Calculations on Lu2Pt2BiSb in R3m with PET-OMAD-S (machine-learned potential) yield a min. optical phonon freq. at Γ (imag. as negative) of 60.32 cm^-1.

Calculations on Cs4RbF5 in C2/m with PET-MAD-S 1.6 (machine-learned potential) yield a min. optical phonon freq. at Γ (imag. as negative) of 43.94 cm^-1.

Calculations on AgAuSSe in R3m with LDA yield a min. optical phonon freq. at Γ (imag. as negative) of 23.49 cm^-1.

With PET-OMat-S (machine-learned potential), we obtain for In2AlNP2 in P3m1 a min. optical phonon freq. at Γ (imag. as negative) of 61.11 cm^-1.